Computed values

formula & system & theory & remark & minimum interatomic distance to Ti [Å] \\
\hline
interstitial Ti atom in a-SiOₓ (x = 1.5) & net charge +3, mean of per-cell minimum-energy sites & r²SCAN & this method missed its lab check; the glass is a bond-switching model & 2.02 \\